Calculated properties

Crystal & Space group & Method & Remark & Result \\
\hline
hexagonal Sc$_{2}$Co$_{3}$Al & P6$_{3}$/mmc, No. 194 & DFT (r2SCAN) & - & mean spins with what they induce (Co) 1.22 μB \\
orthorhombic CrPS$_{3}$ & Pnma, No. 62 & r2SCAN+rVV10 & - & mean spins with what they induce (Cr) 3 μB \\
monoclinic MnNb$_{2}$S$_{6}$ & C2/m, No. 12 & DFT (r2SCAN) & With all its spins parallel, the crystal lies 34 meV per spin above this order in r2SCAN+rVV10, which is far less than in the model. So its spins don't follow the model, and none of these values can be relied on & mean spins with what they induce (Mn) 2.97 μB \\
α-iron disilicide & - & DFT (r2SCAN) & - & mean spins with what they induce (Fe) 0.15 μB \\
PtRuO4 & Cmmm & DFT (r2SCAN) & - & mean spins with what they induce (Ru) 1.63 μB \\
MnH2Br6 & C2/c & r2SCAN+U+rVV10 & - & mean spins with what they induce (Mn) 3 μB \\
monoclinic CuVO(SeO$_{3}$)$_{2}$ & P2$_{1}$/c, No. 14 & r2SCAN+rVV10 & - & mean spins with what they induce (Cu) 1 μB; mean spins with what they induce (V) 1 μB \\
Eu3Ni4Ga4 & I-43m & r2SCAN+U & - & mean spins with what they induce (Eu) 7.17 μB \\
hexagonal TiNiAs & P$\bar{6}$2m, No. 189 & DFT (r2SCAN) & - & mean spins with what they induce (Ti) 0.72 μB \\
TiNi4Pt & F-43m & DFT (r2SCAN) & - & mean spins with what they induce (Ni) 0.31 μB \\
rhombohedral Ra$_{4}$NiRe$_{2}$O$_{12}$ & R$\bar{3}$m, No. 166 & r2SCAN+U & - & mean spins with what they induce (Ni) 2 μB \\
cubic Sr$_{2}$AlIrO$_{6}$ & Fm$\bar{3}$m, No. 225 & DFT (r2SCAN) & With all its spins parallel, the crystal lies 24 meV per spin above this order in r2SCAN, which is far more than in the model. So its spins don't follow the model, and none of these values can be relied on & mean spins with what they induce (Ir) 1.68 μB \\
MnInWO6 & P42nm & r2SCAN+U & - & mean spins with what they induce (Mn) 4 μB \\
tetragonal BaFe$_{4}$Sb$_{2}$O$_{12}$ & I4/m, No. 87 & DFT (r2SCAN) & - & mean spins with what they induce (Fe) 4.84 μB \\
SrLaMnTiO6 & Pc & r2SCAN+U & - & mean spins with what they induce (Mn) 4 μB \\
monoclinic Rb₂WBr₆ & C2/m & r2SCAN+U+rVV10 & - & mean spins with what they induce (W) 2 μB \\